DFT results

Formula & Space group & System & Theory & Remark & CQ(¹¹⁵In) [MHz] & Voronoi spin population of the atom [electrons] \\
\hline
InGaZnO4 & P2/m & interstitial H next to interstitial O, Ga and Zn ordered in rows, charge 0, spin 1/2, about C1 symmetry, nucleus: In with 6 O at 2.16 to 2.24 Å, 5.07 Å from the atom with the most spin & r²SCAN on HSE06 geometries & this charge is never the stable one & 189 & 0.000 \\